Simulation summary

crystal, symmetry, system, method, remark, result
Ag5Ga3, "C2/m, no. 12", -, PET-OMAD-S (machine-learned potential), -, volume 16.4 Å³/atom
CrSn2O6, P42/mnm, -0.8% uniaxial strain along [110], GGA-PBEsol, -, mean density of states in a window of roughly ±0.4 eV centred on EF 0.254 states/eV per atom; spin polarisation near the Fermi level 99.97 %; largest local magnetic moment (spin contribution) 1.976 μ_B; energy difference ΔE with respect to the unstrained lattice 0.917 meV per atom; uniaxial stress (tension positive) -2.927 GPa
O6SY2, "I-42m, no. 121", -, r²SCAN, -, volume 12.6 Å³/atom
Au8Ge, "I4/mmm, no. 139", -, WC, doubtful: it includes the strain energy of another functional's geometry, enthalpy of formation 0.03 eV atom⁻¹